v2-sregTM run on Mo10Ta(100) surface (C2/m), 16.8 Å film (remark: doubtful: the cell may not be fully relaxed) finished: work function = 3.8 eV
r2SCAN+D4+SOC run on AuBi2Sb(10-10) surface (R-3m), 5.0 Å film finished: work function = 3.8 eV